r2SCAN meta-GGA predicts that a Si dangling bond (backed by two Si and one O) with P in place of the Si near the interface of Al2O3 on Si(001) (0.6 Å into the Si from interface 1, the upper (001) face of Si against Al2O3) (remark: one site in one model; not checked against measurements) has a passivation reaction energy (negative if exothermic) exchanging atoms with black P and Si (Fermi level at mid-gap of Si) of -0.38 eV.
r2SCAN meta-GGA gives a Si dangling bond (backed by three Si, a model of the Pb1 centre) with P in place of the Si near the interface of SiO₂ on Si(001) (0.7 Å into the Si from interface 2) (remark: one site in one model; not checked against measurements) a passivation reaction energy (negative if exothermic) exchanging atoms with black P and Si (Fermi level at mid-gap of Si) of -1.42 eV.
HISS predicts that a Si dangling bond (backed by two Si and one O) with P in place of the Si near the interface of HfO2 on Si(001) (0.5 Å into the Si from interface 1, the upper (001) face of Si against HfO2) (remark: one site in one model; not checked against measurements) has a passivation reaction energy (negative if exothermic) exchanging atoms with black P and Si (Fermi level at mid-gap of Si) of -0.27 eV.
HISS predicts that substitutional P at a Si dangling-bond site back-bonded to three N atoms near the SiO₂/Si₃N₄ interface (6.8 Å into the amorphous Si3N4 from interface 1) (remark: one site in one model; not checked against measurements) has a passivation reaction energy (negative if exothermic) exchanging atoms with black P and Si (Fermi level at mid-gap of amorphous Si3N4) of 2.16 eV.